DFT results

compound  system  functional  remark  result
clean Cu$_{2}$O(111)  I atom (in H2ISi; bonded to Si, and to Cu of the surface) of reacted SiH2I2 (split into H2ISi (on Cu and O) and I (on Cu)), at a coverage of 0.81/nm²  r2SCAN+rVV10  another termination may be more stable; the surface is metastable, as it has a lower form; includes a rearrangement of the slab; other products may be lower  bond length I-Si 2.58 Å; bond length I-Cu (to the surface) 2.47 Å; height above the adsorbate-free surface's top heavy atom 1.8 Å
HfO$_{2}$(-111) (monoclinic, clean surface)  I atom (in I3Si; bonded to Si, and to Hf of the surface; one of 2 alike) of reacted SiI4 (split into I3Si (on Hf and O) and I (on Hf)), at a coverage of 0.76/nm²  r2SCAN+rVV10  other products may be lower  bond length I-Si 2.48 Å; bond length I-Hf (to the surface) 3.39 Å; height above the adsorbate-free surface's top heavy atom 2.0 Å